Calculated properties

[r2SCAN + SOC] tetragonal Ba4Hf3S10 [I4/mmm, no. 139] (remark: The undoped crystal's own electrons and holes change the coefficient by 10 μV/K or more up to 10¹⁹ per cm³ at 900 K, and the second set's often at heavier doping and lower temperature too. Those values hang on the gap, and on giving electrons and holes the same relaxation time. r2SCAN usually makes a gap too narrow. HSE06 gives these bands a gap of 1.43 eV): intrinsic conductivity normalised by the relaxation time τ at 600 K = 0.0012 ×10¹⁸ per Ω m s, intrinsic conductivity normalised by the relaxation time τ at 900 K = 0.044 ×10¹⁸ per Ω m s
[HSE06 + SOC] ruarsite (RuAsS): intrinsic conductivity normalised by the relaxation time τ at 900 K = 0.0012 ×10¹⁸ per Ω m s